Simulation summary

According to BEEF-vdW, triclinic AsBrCl$_{5}$MgRb (space group P1) has a m$_{e}$* of 1.50 mₑ. According to rSCAN, orthorhombic zirconium orthogermanate (ZrGeO$_{4}$) (space group Cmmm) has a m$_{e}$* of 0.40 mₑ. At the optB88-vdW level, monoclinic Br$_{6}$Ge$_{2}$Sn (space group C2/m) shows a m$_{e}$* of 0.39 mₑ. According to r2SCAN, MgCaZn3O5 (space group Imm2) has a m$_{e}$* of 0.30 mₑ. According to PBEsol+D3(BJ), CsRb2Br3F6 (space group C2/m) has a m$_{e}$* of 1.09 mₑ. According to MS2, half-Heusler GaPtTa has a m$_{e}$* of 0.19 mₑ. According to r2SCAN, LiCd2GaTe4 (space group I-42m) has a m$_{e}$* of 0.16 mₑ. At the PBEsol+D3 level, tetragonal CaSSe$_{2}$Zn$_{2}$ (space group I$\bar{4}$m2) shows a m$_{e}$* of 0.19 mₑ. According to AM05, Mg2Cd2HgTe5 (space group R3m) has a m$_{e}$* of 0.07 mₑ. According to r2SCAN+D3(BJ), triclinic CdHg$_{2}$Mg$_{3}$Se$_{2}$Te$_{4}$ (space group P1) has a m$_{e}$* of 0.14 mₑ. At the r2SCAN level, rhombohedral Mg$_{7}$S$_{5}$SeTe (space group R3m) shows a m$_{e}$* of 0.33 mₑ. According to LDA, monoclinic AsBeGeP (space group Cc) has a m$_{e}$* of 0.32 mₑ. According to WC, cubic calcium indium oxide (CaIn$_{2}$O$_{4}$) (space group Fd$\bar{3}$m) has a m$_{e}$* of 0.30 mₑ. At the LDA level, LiNbO3-type MgTiO3 (space group R3c) (remark: doubtful) shows a m$_{e}$* of 1.74 mₑ. At the optPBE-vdW level, rhombohedral O$_{8}$SSb$_{6}$ (space group R$\bar{3}$) shows a m$_{e}$* of 0.70 mₑ. According to PBEsol, trigonal francium lithium sulfide (FrLi$_{3}$S$_{2}$) (space group P$\bar{3}$m1) has a m$_{e}$* of 0.38 mₑ.